Simulation summary

BaMg₂Bi₂ (P3̄m1, No. 164)
functional: r2SCAN+rVV10
formation energy from the elements: -0.79 eV per atom

BaHgTe₂ (C2/m, No. 12)
functional: HSE06
calculated band gap: 1.86 eV

Sc2SeS2 (Fddd)
functional: r2SCAN+rVV10
mass per unit volume: 3.52 g/cc
energy above the lowest-energy combination of other phases: 1 meV atom⁻¹
cohesive energy (E_coh): 5.59 eV per atom

TaZnGa (P4₁22, No. 91)
functional: r2SCAN
mass per unit volume: 11.83 g/cc
energy above the lowest-energy combination of other phases: -23 meV atom⁻¹
cohesive energy (E_coh): 4.34 eV per atom
density of states at the Fermi level: 0.08 per eV per atom

ZrTiCu (I4mm, No. 107)
functional: r2SCAN
formation energy from the elements: -0.11 eV per atom

Mn2FeSb2 (Ibam)
functional: r2SCAN with spin-orbit coupling in second variation
orbital contribution μ_L to the moment of the most magnetic atom in r²SCAN: 0.022 μB

ilmenite CdTiO₃ (R3̄, No. 148)
functional: r2SCAN
magnetic moment: 0.00 μB/atom

AuGa (Pm3̄m, No. 221)
functional: r2SCAN
formation energy from the elements: 0.01 eV per atom

Na2CaZn3As4 (Cm)
functional: r2SCAN+rVV10
magnetic moment: 0.00 μB/atom

KVO₂ (I4̄2d, No. 122)
functional: PBEsol
magnetic moment: 0.50 μB/atom

Fe₂O₃ (C2/m, No. 12)
functional: r2SCANh
largest atom-resolved magnetic moment: 3.89 μB
saturation magnetization: 0.00 T
energy gain of the FM state over the most stable alternative spin configuration: -282 meV per magnetic atom
experiment: Fe2O3 (cubic spinel, Fd-3m): saturation magnetisation 0.503 T (approximate, acicular particles); Fe2O3 (α, R-3c): ordered moment 4.9 μB (for Fe)

MgGeP₂ (Pna2₁, No. 33)
functional: r2SCAN+rVV10
formation energy from the elements: -0.39 eV per atom

AsF₃ (P6₃, No. 173)
functional: r2SCAN+D4
calculated band gap: 5.98 eV

BeInAlS₄ (I4̄, No. 82)
functional: HSE06
calculated direct gap E_g^dir: 3.66 eV
mass per unit volume: 3.20 g/cc
energy above the lowest-energy combination of other phases: 35 meV atom⁻¹

Mn₂RuBe₃ (P3̄m1, No. 164)
functional: r2SCAN
cell volume per atom: 10.6 Å3/atom

RbTlSbF5 (Cm)
functional: HSE06
calculated band gap: 4.93 eV

KFe₂S₄ (I4/m, No. 87)
functional: r2SCAN+rVV10
magnetic moment: 0.00 μB/atom

YBiO₂(TeO₃) (Cm, No. 8)
functional: r2SCANh
magnetic moment: 0.00 μB/atom

Cs₂Ag₂F₉ (C2/m, No. 12)
functional: r2SCAN
magnetic moment: 0.00 μB/atom

Co₃Ga₂Ge₂ (R3m, No. 160)
functional: r2SCAN
formation energy from the elements: -0.09 eV per atom

K₃Mn₂Sc₂F₁₃ (I4/mmm, No. 139)
functional: r2SCAN+U
cell volume per atom: 13.8 Å3/atom

MnCrAsO6 (P312)
functional: r2SCAN
cell volume per atom: 9.4 Å3/atom

BaCu₂Cd(CN)₆ (P1, No. 1)
functional: r2SCAN
magnetic moment: 0.00 μB/atom

Re₃Se₂Br₅ (R3, No. 146)
functional: r2SCAN+rVV10
formation energy from the elements: -0.47 eV per atom